Mo2MgO4 (space group #227) was studied in a symmetry test for piezoelectricity, where its maximum piezoelectric energy-harvesting FOM (e31,f)²/(ε_0ε_r) equals 0.0 GPa, its hydrostatic piezoelectric strain constant equals 0.0 pC/N, its maximum shear piezoelectric coefficient equals 0.0 pC/N and its maximum thickness-shear mode (TSM) coupling k² equals 0.0 %. Fe7Si4O16 (space group P21/c) was studied in a symmetry test for piezoelectricity, where its maximum piezoelectric energy-harvesting FOM (e31,f)²/(ε_0ε_r) equals 0.0 GPa, its hydrostatic piezoelectric strain constant equals 0.0 pC/N, its maximum shear piezoelectric coefficient equals 0.0 pC/N and its maximum thickness-shear mode (TSM) coupling k² equals 0.0 %. GdK3I6 (space group #14) was studied in a symmetry test for piezoelectricity, where its maximum piezoelectric energy-harvesting FOM (e31,f)²/(ε_0ε_r) equals 0.0 GPa, its hydrostatic piezoelectric strain constant equals 0.0 pC/N, its maximum shear piezoelectric coefficient equals 0.0 pC/N and its maximum thickness-shear mode (TSM) coupling k² equals 0.0 %. Within a symmetry test for piezoelectricity, ScAsO3 (space group #62) is found to have a maximum piezoelectric energy-harvesting FOM (e31,f)²/(ε_0ε_r) of 0.0 GPa, a hydrostatic piezoelectric strain constant of 0.0 pC/N, a maximum shear piezoelectric coefficient of 0.0 pC/N and a maximum thickness-shear mode (TSM) coupling k² of 0.0 %.